formula  symmetry  case  method  remark  result
ordered Mg$_{0.75}$Zn$_{0.25}$O  P$\bar{6}$m2  +3% uniaxial strain along [11-20]  r²SCAN  -  lattice constant a 3.452 Å; lattice constant c 8.404 Å; density 3.782 g/cm³; mean distance to the nearest neighbour 2.016 Å; shortest distance from O to its first shell of neighbours 2.015 Å; longest distance from O to its first shell of neighbours 2.130 Å
SrAgSi$_3$  I4mm  -  rSCAN  -  density of states within about 0.2 eV of the Fermi level 0.212 states/eV per atom
NbNi$_2$  I4/mmm  -  LDA  -  volume 12.5 Å³ per atom
Ti$_2$S$_4$Br$_3$Cl  P1  -  rev-vdW-DF2  -  hole mass (harmonic mean over directions) 1.643 m_e
SrCuAlSi$_2$  I$\bar{4}$m2  -  r²SCAN  -  volume 18.4 Å³ per atom
CuAgAl$_2$C$_2$O$_2$Cl$_8$  P1  -  HSE06+BSE  -  binding energy of the lowest direct exciton 3.070 eV; energy of the lowest bright exciton 3.625 eV
Sc$_6$Tl$_2$InS$_3$  C2/m  -  r²SCAN  -  computed band gap 0.00 eV
Y$_3$Rh$_2$In  P4/mmm  -  PBEsol  -  density of states within about 0.2 eV of the Fermi level 0.514 states/eV per atom; Drude plasma energy (mean over directions) 3.968 eV; Drude plasma energy (in the basal plane) 4.259 eV; Drude plasma energy (along c) 3.309 eV; resistivity times mean free path, ρλ (mean over directions) 17.33 10⁻¹⁶ Ω m²; resistivity times mean free path, ρλ (in the basal plane) 15.04 10⁻¹⁶ Ω m²
As$_2$OSe$_2$  C2/m  -  AK13  -  mean electronic relative permittivity 7.830; long-wavelength refractive index (mean over directions) 2.798
WRh4Al3  P4/mmm  -  PET-OMat-S (machine-learned potential)  without LO-TO splitting  highest zone-center phonon 388 cm⁻¹
α-O  C2/m  at 4.5 GPa  rev-vdW-DF2  -  largest spin moment on one atom 0.813 μB
CsGaBr$_3$  C2/m  -  PBEsol  without LO-TO splitting  highest zone-center phonon 304 cm⁻¹